crystal; symmetry; system; functional; result
CoPtSi4; R-3m, No. 166; -; DFT (LDA); density of states within about 0.2 eV of the Fermi energy 0.184 states/eV per atom
SeBr; Aea2, No. 41; at a pressure of 6 GPa; DFT-r2SCAN; conduction-band effective mass 0.44 m_0
Cu3S4; Fd-3m, No. 227; -; DFT-r2SCAN; atomic volume 16.4 A^3/atom
GaSbSeTe2; Imm2; -; DFT-PBE; atomic volume 28.0 A^3/atom